Calculated properties

PBEsol on HSE06 geometries run on hexagonal boron nitride, N_B-N_B associate, at the measured lattice, charge -1, spin 1/2, about C1 symmetry, nucleus: B with 3 N at 1.43 to 1.45 Å, 2.43 Å from the atom with the most spin (remark: a lower, rearranged state exists) finished: a_iso(¹¹B) = 15.4 MHz, b(¹¹B) (A∥ = a + 2b) = 1.84 MHz, ¹¹B quadrupolar coupling constant CQ = 3.28 MHz, ∫(ρ↑ − ρ↓) dV over the atom's Voronoi cell = 0.012 electrons